amorphous In-Ga-Zn oxide (In:Ga:Zn = 1:4:1), O atom (neighbours Ga at 1.93 Å (which has 4 O), Zn at 1.97 Å (4 O), In at 2.24 Å (5 O), In at 2.25 Å (4 O); 2.79 Å from the defect) at an O vacancy (charge 0; the missing O was bonded to 1 In and 2 Ga; nearest metals In at 1.1 Å, Ga at 1.5 Å, Ga at 3.2 Å, Ga at 3.3 Å and Ga at 3.4 Å) by r2SCAN with a full core hole (remark: such values missed their lab check; a learned potential made the glass; includes a lasting rearrangement of the glass) → chemical shift of the O K absorption edge onset vs. the same atom with the defect absent -0.27 eV, defect-induced shift of the same atom's O K-edge absorption centroid -0.20 eV
low-density amorphous structure of InGaZnO4 at 4.75 grams per cubic centimetre, O atom (of those within 4 Å) whose 1s level changes most at an O vacancy (charge +2) by r2SCAN with a full core hole (remark: such values missed their lab check; a learned potential made the glass; some sites aren't minima in HSE06; some sites include a lasting rearrangement of the glass) → O K-edge XAS onset shift vs. the same atom without the defect (mean of 36 sites) -0.13 eV, displacement of the oxygen K-edge absorption threshold energy from the same atom's defect-free value, minimum over 36 sites -1.16 eV, maximum signed shift among 36 sites of the O K-edge NEXAFS onset from that of the same atom in the defect-free cell 0.81 eV, 1σ width of the distribution of O K-edge absorption onset shifts over 36 sites 0.51 eV, mean shift of the O K-edge absorption onset for the 3 sites coordinated by 2 Ga and 1 Zn, relative to the same atom in the defect-free structure 0.41 eV, mean shift of the O K-edge absorption onset for the 5 sites coordinated by 2 In and 1 Ga, relative to the same atom in the defect-free structure -0.44 eV
Ga-Zn-O in the amorphous phase (Ga:Zn at. ratio 2:1), O atom (neighbours Ga at 1.87 Å (which has 4 O), Ga at 1.87 Å (4 O), Ga at 2.07 Å (3 O); 3.14 Å from the defect) at an O vacancy (charge 0; the missing O was bonded to 3 Ga; nearest metals Ga at 1.4 Å, Ga at 1.5 Å, Ga at 2.8 Å, Ga at 3.4 Å and Ga at 3.6 Å) by r2SCAN with half a core hole (remark: such values missed their lab check; a learned potential made the glass; includes a lasting rearrangement of the glass) → chemical shift of the O K absorption edge onset vs. the same atom with the defect absent -0.76 eV, defect-induced shift of the same atom's O K-edge absorption centroid -0.15 eV
Ga-Zn-O in the amorphous phase (Ga:Zn at. ratio 1:1), O atom (neighbours Ga at 1.83 Å (which has 4 O), Ga at 1.93 Å (4 O), Ga at 1.97 Å (4 O); 2.11 Å from the defect) at an O vacancy (charge +2; the missing O was bonded to 2 Ga and 1 Zn; nearest metals Ga at 1.8 Å, Zn at 2.5 Å, Ga at 2.6 Å, Ga at 2.7 Å and Ga at 3.4 Å) by r2SCAN with half a core hole (remark: such values missed their lab check; a learned potential made the glass; includes a lasting rearrangement of the glass) → chemical shift of the O K absorption edge onset vs. the same atom with the defect absent 0.33 eV, defect-induced shift of the same atom's O K-edge absorption centroid 0.08 eV
In-Ga-O in the amorphous phase (In:Ga at. ratio 1:1), O atom (of a hydroxyl; neighbours Ga at 2.15 Å (which has 5 O), In at 2.16 Å (5 O), In at 2.35 Å (6 O); H at 0.979 Å; 0.98 Å from the defect) at interstitial H (charge +1; as a hydroxyl; nearest metals Ga at 2.5 Å, In at 2.6 Å, In at 2.9 Å, Ga at 3.1 Å and Ga at 3.2 Å) by r2SCAN with a full core hole (remark: such values missed their lab check; a learned potential made the glass) → chemical shift of the O K absorption edge onset vs. the same atom with the defect absent 2.16 eV, defect-induced shift of the same atom's O K-edge absorption centroid 0.64 eV
a-InGaZnO (In:Ga:Zn = 1:1:2), O atom (neighbours Zn at 1.98 Å (which has 4 O), Zn at 2.00 Å (4 O), In at 2.15 Å (5 O), In at 2.25 Å (6 O); 2.56 Å from the defect) at an O vacancy (charge 0; the missing O was bonded to 1 In and 2 Zn; nearest metals Zn at 1.6 Å, Zn at 1.6 Å, In at 2.1 Å, Zn at 2.8 Å and In at 3.0 Å) by r2SCAN with a full core hole (remark: such values missed their lab check; a learned potential made the glass) → chemical shift of the O K absorption edge onset vs. the same atom with the defect absent -0.63 eV, defect-induced shift of the same atom's O K-edge absorption centroid -0.20 eV
In-Zn-O in the amorphous phase (In:Zn at. ratio 5:1), O atom (of those within 4 Å) whose 1s level changes most at an O vacancy (charge 0) by r2SCAN with half a core hole (remark: such values missed their lab check; a learned potential made the glass; most sites may ionize in a larger cell; some sites aren't minima in HSE06; some sites include a lasting rearrangement of the glass) → maximum signed shift among 21 sites of the O K-edge NEXAFS onset from that of the same atom in the defect-free cell -0.07 eV, 1σ width of the distribution of O K-edge absorption onset shifts over 21 sites 0.19 eV, mean shift of the O K-edge absorption onset for the 3 sites coordinated by 2 In and 2 Zn, relative to the same atom in the defect-free structure -0.22 eV, ΔE_onset(O K-edge), defect minus pristine at the same atom, mean of 4 sites bonded to 3 In -0.36 eV, mean shift of the O K-edge absorption onset for the 8 sites coordinated by 3 In and 1 Zn, relative to the same atom in the defect-free structure -0.29 eV, ΔE_onset(O K-edge), defect minus pristine at the same atom, mean of 4 sites bonded to 4 In -0.47 eV
amorphous Ga-Zn oxide (Ga:Zn = 5:1), O atom (neighbours Ga at 1.87 Å (which has 4 O), Ga at 1.96 Å (5 O), Ga at 2.00 Å (4 O), Ga at 2.25 Å (5 O); 2.92 Å from the defect) at an O vacancy (charge +2; the missing O was bonded to 3 Ga; nearest metals Ga at 2.3 Å, Ga at 2.3 Å, Ga at 2.9 Å, Ga at 3.0 Å and Zn at 3.3 Å) by r2SCAN with a full core hole (remark: such values missed their lab check; a learned potential made the glass; includes a lasting rearrangement of the glass) → chemical shift of the O K absorption edge onset vs. the same atom with the defect absent -0.74 eV, defect-induced shift of the same atom's O K-edge absorption centroid 0.06 eV
a-InGaZnO (In:Ga:Zn = 10:1:1), O atom (neighbours In at 2.05 Å (which has 5 O), In at 2.09 Å (6 O), In at 2.10 Å (4 O); 2.18 Å from the defect) at an O vacancy (charge +2; the missing O was bonded to 4 In; nearest metals In at 2.2 Å, In at 2.4 Å, In at 2.7 Å, In at 2.8 Å and In at 3.5 Å) by r2SCAN with a full core hole (remark: such values missed their lab check; a learned potential made the glass) → chemical shift of the O K absorption edge onset vs. the same atom with the defect absent 0.06 eV, defect-induced shift of the same atom's O K-edge absorption centroid 0.05 eV
a-InGaZnO (In:Ga:Zn = 3:2:1), O atom (of a hydroxyl; neighbours In at 2.07 Å (which has 5 O), In at 2.14 Å (6 O); H at 0.976 Å; 0.98 Å from the defect) at interstitial H (charge +1; as a hydroxyl; nearest metals In at 2.6 Å, Ga at 2.6 Å, In at 2.8 Å, In at 3.1 Å and In at 3.1 Å) by LAK with a full core hole on r2SCAN geometries (remark: such values missed their lab check; a learned potential made the glass; includes a lasting rearrangement of the glass) → chemical shift of the O K absorption edge onset vs. the same atom with the defect absent 0.86 eV, defect-induced shift of the same atom's O K-edge absorption centroid 0.98 eV